Al2Mo3W2 [R-3m] | PET-OMat-S (machine-learned potential) | bulk modulus K 201 GPa
CuNi₃Co₃ [R3m] | SevenNet-0 (machine-learned potential) | bulk modulus K 182 GPa
Al₂Y₄La [R-3m] | PET-OMat-S (machine-learned potential) | bulk modulus K 47 GPa
AuAsTe₄ [C2/m] | PET-OMat-S (machine-learned potential) | bulk modulus K 23 GPa
NbZr₂Hf₂N₅ [Imm2] | DFT (PBEsol) | bulk modulus K 285 GPa
Fe₂CaSiP [I4mm] | DFT (PBEsol) | bulk modulus K 121 GPa
At₂BrCl₅ [Cm] | PET-MAD-S 1.6+D3(BJ) (machine-learned potential) | bulk modulus K 12 GPa
AcGaF6 [R-3m] | PET-MAD-S 1.6 (machine-learned potential) | bulk modulus K 106 GPa
SnIn₂O₅ [Cmcm] | DFT (PBEsol) | bulk modulus K 150 GPa
Tl₄SSe [C2/m] | PET-OMat-S (machine-learned potential) | bulk modulus K 10 GPa
Sn₃In₂Ni₆Sb [Pmm2] | DFT (PBEsol) | bulk modulus K 125 GPa
Mg₅Sr [P6/mmm] | PET-OMat-S (machine-learned potential) | bulk modulus K 29 GPa
WTiZrSi₂ [Cmmm] | HSE06 hybrid DFT | bulk modulus K 191 GPa
Rh₃Ir₄ [I4/mmm] | MACE-MPA-0 (machine-learned potential) | bulk modulus K 370 GPa
MgPt2In [I4/mmm] | DFT (PBEsol) | bulk modulus K 158 GPa
MgPt₂La₂ [P4/mbm] | DFT-LDA | bulk modulus K 89 GPa
Ni₃PtCuCo₂ [P-1] | EAM (force field) | bulk modulus K 186 GPa
FeNb2S6 [Cm] | HSE06+D3 | bulk modulus K 45 GPa
InAgSeTe [R3m] | DFT (PBEsol) | bulk modulus K 48 GPa
Ba4SrCaO6 [C2/m] | DFT (PBEsol) | bulk modulus K 81 GPa
Sr₄Sb₂N [I4/mmm] | DFT (PBEsol) | bulk modulus K 42 GPa
Zn₆Hg₂S₆TeSe [Pm] | MACE-MPA-0+D3(BJ) (machine-learned potential) | bulk modulus K 66 GPa
Pb₃MgS₃Se [Cm] | MACE-MPA-0 (machine-learned potential) | bulk modulus K 44 GPa
CoNbTaSi₂ [Imm2] | HSE06 hybrid DFT | bulk modulus K 237 GPa